Computed values

cubic Hg4STe3 in P-43m by r2SCAN → lattice parameter a 6.421 Å, density ρ 7.634 g/cm^3, mean nearest-neighbour distance 2.706 Å
rhombohedral SnLa2CaO6 in R-3 by evGW0@r2SCAN → calculated band gap Eg 6.64 eV
monoclinic C3Cl3N3 in C2/c by HSE06+D3(BJ) → heat of formation -0.03 eV/atom
monoclinic NbCa2N3 in C2/c, biaxially strained by -2% in the (010) plane by SevenNet-l3i5+D3(BJ) (machine-learned potential) → cell volume per atom 15.1 A^3/atom